Os<sub>3</sub>(CO)<sub>10</sub>ClH as a crystalline solid, molecular crystal, SG P-1, 2 f.u./primitive cell by rev-vdW-DF2 (remark: this method missed its lab check on differences between like compounds; probably too high, as the crystal has no thermal expansion or disorder) -> molar sublimation entropy Δ_subS_m(298 K, 1 bar) 250 J/(mol K)
amorphous InGaZnO_x (In/Ga/Zn molar ratio 3/2/1), Ga atom (with a share of the trapped electrons; neighbours O at 1.86, 1.89 and 1.92 Å; nearest metal In at 2.62 Å; 2.09 Å from the defect) at an O vacancy holding one H (charge -1; as H on metal; the missing O was bonded to 2 In, 1 Ga and 1 Zn; nearest metals Ga at 2.1 Å, In at 2.1 Å, Zn at 2.5 Å, In at 2.5 Å and In at 3.6 Å) by LAK ΔSCF on r2SCAN geometries (remark: not checked against measurements; a learned potential made the glass; metals trap two of the electrons, and in HSE06 such forms are almost never as stable as charge +1; includes a lasting rearrangement of the glass; without the cell's charged background, about 0.2 eV higher per unit of positive charge) -> Ga 2p core-level binding energy shift relative to the Ga average in the defect-free film -0.26 eV
monoclinic hafnium(IV) oxide (P2<sub>1</sub>/c), Sn-Mg pair (Sn<sub>Hf</sub>–Mg<sub>Hf</sub>), global-minimum configuration found for each charge state by r²SCAN (remark: the pair may not be bound; not checked against measurements) -> trace of the relaxation volume tensor for q = -4, E<sub>F</sub> at the VBM 20.5 Å3, relaxation volume (charge state -4, electron reservoir at the CBM) 17.0 Å3, sensitivity of the defect formation energy to biaxial tensile strain in the (001) plane, charge state -4, electron chemical potential at the VBM -328 meV/%, dE_f/dε (uniaxial stress ∥ [100], tensile ε > 0, q = -4, E<sub>F</sub> = E<sub>VBM</sub>) -272 meV/%
α-aluminum(III) oxide (R-3c), Ge-F pair (Ge<sub>Al</sub>–F<sub>O</sub>), charge +1, spin 1/2, about C1 symmetry, nucleus: Al with 6 O at 1.86 to 1.97 Å, 3.55 Å from the atom with the most spin by r2SCAN on HSE06 geometries (remark: this charge is never the stable one; the isotropic part lacks core polarization) -> isotropic component of the aluminum-27 hyperfine interaction 7.72 MHz, ²⁷Al dipolar hyperfine coupling b (A<sub>∥</sub> = a<sub>iso</sub> + 2b) 0.89 MHz
reaction HCl + In(OH)<sub>2</sub>(NHInF<sub>2</sub>(H<sub>2</sub>O))(H<sub>2</sub>O) → In(OH)<sub>2</sub>(NH<sub>2</sub>)(H<sub>2</sub>O) + InF<sub>2</sub>Cl(H<sub>2</sub>O) in water, undissociated solutes at 1 mol L⁻¹ in pure water, no explicit solvent molecules by DLPNO-CCSD(T)/CBS//B3LYP-D4 plus ωB97M-V/SMD solvation (remark: checked against only a few measurements) -> reaction Gibbs energy Δ<sub>r</sub>G at 25 °C -70.6 kJ mol⁻¹
O_i defect in amorphous In-Ga-Zn oxide, cation ratio In:Ga:Zn = 2:1:1, site whose q = 0 relaxed structure is a peroxide, In–O distances 2.25 and 2.34 Å to one O and 2.23, 2.29 and 2.30 Å to its partner by DD-PBE0 (remark: a learned potential made the glass; not checked against measurements, and a related check on crystals missed; a single hole may be bound too weakly; one site in one model; includes a lasting rearrangement of the glass) -> charge-state transition level (1-/2-) under the CBM 1.69 eV, charge-state transition level (1-/2-) referenced to the VBM 1.28 eV
(101) facet of SiO<sub>2</sub> in the α-cristobalite phase capped with 4.9 OCH<sub>3</sub> per nm², surface C atom (bonded to 3 H, and to S of the adsorbate; 0.8 Å above the adsorbate-free surface's top heavy atom) beside reacted EtSH (split into C3H8S (with CH3 from the slab, with no bond to the surface) and H (on O)), θ = 0.61 nm⁻² by r2SCAN on r2SCAN+rVV10 geometries (remark: other products may be lower) -> Bader charge on C in the ground state -0.16 e, final-state Bader charge of C, including the core-hole charge -1.15 e
polar orthorhombic (Pca21) Hf<sub>0.5</sub>Zr<sub>0.5</sub>O<sub>2</sub> with Lu on 6.25% of the cation sites and compensating vacancies on 1.56% of the O sites, ε = -2% (biaxial), (001) film, Hf<sub>15</sub>Zr<sub>15</sub>Lu<sub>2</sub>O<sub>63</sub> SQS supercell, uniform P reversal, spacer and polar layers trading places by r²SCAN (remark: not checked against measurements) -> ΔE<sub>sw</sub> (switching barrier) 54.4 meV per formula unit, energy offset of the reversed-polarization state from the starting state, without dopant migration 19.9 meV per formula unit, P<sub>sp</sub> (half the switching charge along c) 53.6 μC/cm2
amorphous Ga-Zn oxide (Ga:Zn = 2:1), O atom (bonded to 3 Ga; 3.88 Å from the defect) at interstitial H (charge +1; as a hydroxyl; nearest metals Zn at 2.4 Å, Ga at 2.5 Å, Ga at 2.8 Å, Ga at 2.8 Å and Ga at 2.9 Å) by r²SCAN (remark: not checked against measurements; a learned potential made the glass; includes a lasting rearrangement of the glass; without the cell's charged background, about 0.2 eV higher per unit of positive charge; with the core hole its sign may differ) -> O 1s XPS binding energy shift (initial-state approximation) referenced to the mean of all O sites in the defect-free film 0.49 eV, O 1s binding energy shift without final-state effects, relative to the same atom in the absence of the defect 0.22 eV
interfacial diffusion of Zr at the Cu(111)/α-Al<sub>2</sub>O<sub>3</sub>(0001) coincidence interface with Al termination, 13:4 supercell match, relative rotation 13.9°, with the strain (-4.2% and -4.2%) applied to Al<sub>2</sub>O<sub>3</sub> by RPBE (remark: the same calculation in r2SCAN missed its lab check; an idealized interface; metastable, as the host can rebuild around the defect; the cell's two interfaces act on each other across the thin layer) -> ΔE for moving the solute from its most stable bulk Cu site to the segregation site (negative = downhill) -2.46 eV
gaseous MnBr, name: manganese monobromide by binary-encounter-Bethe (BEB) theory on G0W0 levels//ωB97X-D3(BJ) (remark: not checked against measurements) -> total electron impact ionisation cross-section at 50 eV 8.49 Å², total electron impact ionisation cross-section at 70 eV 8.54 Å², total electron impact ionisation cross-section at 100 eV 8.07 Å², total electron impact ionisation cross-section at 200 eV 6.31 Å², total electron impact ionisation cross-section at 500 eV 3.75 Å², total electron impact ionisation cross-section at 1000 eV 2.31 Å²
2H-moly disulfide (P6<sub>3</sub>/mmc), Se-C pair (Se<sub>S</sub>–C<sub>S</sub>), 2H polytype, at the measured lattice, charge 0, C3v symmetry, local vibrational mode: the 2nd highest of 3 by r²SCAN -> fraction of the mode's kinetic energy localized on the defect's C atom 0.83, fractional contribution to the mode kinetic energy from a Mo neighbour 2.02 Å away from the C of the defect 0.05, kinetic energy fraction of the mode localized on the larger contributor of the 2 Mo neighbors at 2.01 Å from the defect C 0.05, mode KE fraction on one Mo at 2.01 Å from defect C (lower of 2 values) 0.05, polar angle θ of the displacement relative to c (defect C) 1 degrees
OH-terminated MgO(111) with a bridging OH density of 13.1 nm⁻², Br atom (no bond to the surface; accepting 3 H bonds from O) of reacted HBr (split into Br (with no bond to the surface) and H (on O)), θ = 1.09 nm⁻² by r2SCAN ΔSCF on r2SCAN+rVV10 geometries (remark: its lab check passed, but had no case like this; other products may be lower) -> Br 3d5/2 core-level binding energy (CLBE, from the surface's pre-adsorption vacuum level, aligned to one measured peak) 70.77 eV
gaseous i-C3F7I, name: heptafluoro-2-iodopropane by binary-encounter-Bethe (BEB) theory on Hartree-Fock orbitals with an ωB97M-V threshold (remark: this method missed its lab check) -> maximum total electron-impact ionization cross section 14.4 Å²
parallel bilayer of H-WTe2 on SnS2 in AbC CaC stacking, registry given bottom first, anions in caps, strained to a shared lattice constant a by optB86b-vdW (remark: not checked against measurements; rough, as the gap is nearly or fully closed; sensitive to the choice of valence shells) -> energy relative to AbC AbA stacking 82.17 meV per unit cell, interlayer gap Δz between the interfacial atomic planes 3.878 Å
α-quartz germanium(IV) oxide, H-H pair (H<sub>i</sub>–H<sub>i</sub>), charge +1, spin 1/2, about C1 symmetry, nucleus: Ge with 4 O at 1.74 to 2.19 Å, with the most spin by r2SCAN on HSE06 geometries (remark: this charge is never the stable one; the isotropic part lacks core polarization) -> ⁷³Ge Fermi contact hyperfine interaction -868 MHz, anisotropic ⁷³Ge hyperfine coupling constant b (A∥ = a + 2b) -13.9 MHz
wurtzite aluminium nitride (P6<sub>3</sub>mc), N-Zr pair (N<sub>i</sub>–Zr<sub>Al</sub>), charge +1, spin 1/2, about C1 symmetry, nucleus: Al with 4 N at 1.79 to 1.86 Å, 1.79 Å from the atom with the most spin by HSE06 -> aluminum-27 nuclear quadrupole coupling eQV_zz/h 5.74 MHz, quadrupolar asymmetry parameter η<sub>Q</sub> 0.27, site spin magnetisation (Voronoi-cell integration) 0.005 electrons, atomic s spin population ρ<sub>s</sub> (PAW sphere) -0.002 electrons, spin-up minus spin-down p occupation in the atom's PAW sphere -0.004 electrons, d-orbital spin population in the atom's PAW sphere 0.005 electrons
an extra Y atom in amorphous Ta2O5, charge +3, mean over cells by r²SCAN (remark: a learned potential made the glass) -> Bader charge of Y in the initial state of the migration 2.31 e, N↑ − N↓ in the initial state of migration 0.0 Bohr magnetons, Y nearest-neighbor distance before migration 2.20 Å, lattice strain energy of the amorphous network before the migration jump 3.23 eV
β-Si<sub>3</sub>N<sub>4</sub>(0001) (NH<sub>2</sub>: 6.0 nm⁻², NH: 6.0 nm⁻²), band of the Si-N stretch of NH2 bonded to Si (3 modes per cell) at the reacting site before the step N-H* + HfCp(NMe2)3 → N-Hf(C5H5)(NMe2)2* + HNMe2, A<sub>cell</sub> = 1.5 nm² by rev-vdW-DF2 (remark: not checked against measurements) -> IR intensity per cell with the field normal to the surface 62 km/mol
(110) surface of tungsten, initially bare, with 1.2 hydrogen atoms added per square nanometer, recoil ejection of W from the surface, kick along the outward normal to W, 10 W-W and 1 W-H bonds to the surface, 1.10 Å below the highest atom, 0.85 nm² cell at 0 K, one trajectory at 11.1 eV recoil by r2SCAN molecular dynamics -> local magnetic moment in the atomic spheres of the W at 16.19 fs 0.00 Bohr magnetons, local magnetic moment in the atomic spheres of the W at 31.59 fs 1.51 Bohr magnetons, local magnetic moment in the atomic spheres of the W at 49.19 fs 2.22 Bohr magnetons, local magnetic moment in the atomic spheres of the W at 71.19 fs 3.33 Bohr magnetons, local magnetic moment in the atomic spheres of the W at 95.39 fs 3.90 Bohr magnetons, local magnetic moment in the atomic spheres of the W at 125.19 fs 4.17 Bohr magnetons
the gas-phase abstraction In(CH3)3 + CF3 → In(CH2)(CH3)2 + CHF3 by CCSD(T)//ωB97X-D3(BJ) -> ΔH<sub>r</sub>(T = 298 K) -29.5 kJ mol⁻¹
amorphous InGaZnO_x (In/Ga/Zn molar ratio 1/3/2), In atom (bonded to 5 O at 2.05 to 2.15 Å), defect-free, melt-quenched sample 8 by LAK on r2SCAN geometries (remark: such values missed their lab check, which had only other elements; a learned potential made the glass) -> ¹¹⁵In nuclear quadrupole coupling constant (C_Q) 281 MHz
barium difluoride (BaF<sub>2</sub>) (Fm-3m), cubic fluorite, shear plane (001), shear direction [110], all other σ<sub>ij</sub> = 0 by r²SCAN (remark: not checked against measurements; approximate; only a few wavevectors were tested) -> ideal strength (true stress, limited by phonon instability) 4.83 GPa, critical engineering shear strain γ<sub>c</sub> for the first lattice instability 23.3 %
4H-carborundum, S-O pair (S<sub>C</sub>–O<sub>C</sub>), 4H, q = 0, sites: C (4 Si at 1.89 Å) and C (4 Si at 1.88–1.90 Å) by r²SCAN -> Bader charge on a single Si atom at 1.8 Å from the defect centre 1.91 e, Bader charge on a single Si atom at 2.2 Å from the defect centre 2.73 e, Si QTAIM charge (single atom, 2.6 Å from the defect centre, lower-valued of 2 site types there) 2.72 e, Bader charge of one Si atom 2.6 Å from the defect center (higher value of the 2 types at that distance) 2.85 e, Bader charge on a single C atom at 2.6 Å from the defect centre -2.74 e, Bader charge on a single C atom at 2.7 Å from the defect centre -2.75 e
AlP (F-43m) at a substitutional Ge doping level of 3.8×10²⁰ cm⁻³ (Al-site dopant fraction x = 1.56%), periodically doped with neutral impurities, r2SCAN cell parameters from before doping, excluding SOC by TASK on r2SCAN geometries (remark: not checked against measurements; dopant states pin the Fermi level, so the carrier count is an estimate) -> projection of the CBM state onto Ge 2.0 %, conduction band edge spin splitting (minority minus majority) 0.016 eV
copper (Cu) (Fm-3m), random substitution of copper by platinum, concentration of 12.0 per 100 host sites by PBEsol -> mass per unit volume 11.2 g/cm3, volume change relative to the perfect crystal with the same number of lattice sites (uncertainty at least 0.5 percentage points) 4.9 %
ZnInGaO4 (R3m), Er on the In site, ordered model, neutral by PBEsol (partly with r2SCAN force constants) + T-matrix (remark: not checked against measurements; the real, disordered material conducts heat much less well) -> lowest phonon scattering resonance frequency (sharp or broad) from phase-shift analysis 2.0 THz
CoCp(CO)2 adsorbed on Si-terminated CoSi2(111) precovered with 6.1 I per nm², 1.49 nm² cell by r2SCAN+rVV10//rev-vdW-DF2 (remark: the search may have missed a lower arrangement of the layer; a rough estimate, and no saddle; the path's top lies elsewhere) -> barrier to passage of the molecule through the surface layer, measured from the gas phase 0.09 eV
amorphous InGaZnO_x (In/Ga/Zn molar ratio 2/1/2), O atom (bonded to 2 Ga and 1 Zn at 1.83 to 1.96 Å), defect-free, melt-quenched sample 7 by r2SCAN with semicore states (remark: such values missed their lab check; a learned potential made the glass) -> ¹⁷O quadrupole coupling constant (C_Q) 4.89 MHz
Al<sub>7</sub>BN<sub>8</sub> (Cm), Ba on the B site (Ba<sub>B</sub>), alloy with ordered site occupancies by DD-RSH-CAM (remark: not converged with the cell's size; this method missed its lab check on levels) -> emission FWHM at 300 K for electron capture in charge state 0 0.66 eV
Ge(100)-p(2×2) (clean, buckled dimers), N atom (bonded to 2 C and Ti, and to Ge of the surface; one of 2 alike) of intact adsorbed Ti(NMe2)4, θ = 0.78 nm⁻² by PBEsol ΔSCF on r2SCAN+rVV10 geometries (remark: not checked against measurements) -> N 1s binding energy minus that of N bonded to 2 C and Ti in gas-phase Ti(NMe2)4 0.71 eV
reaction SiH3Cl* → SiH3* + Cl* on Si-terminated tetragonal MoSi2(112) precovered with 3.6 (Cp) per nm², lateral cell area: 1.65 nm² by optB88-vdW//rev-vdW-DF2 (remark: the same calculation in rev-vdW-DF2 missed its lab check on clean surfaces' barriers; the barrier may be too high, as the path starts above the reactants' lowest state; the layer rearranges into a higher form than its reference, and a lower one may exist; the search may have missed a lower arrangement of the layer) -> activation energy from the adsorbed reactant 1.30 eV, saddle-point energy with respect to the gaseous reactant 0.90 eV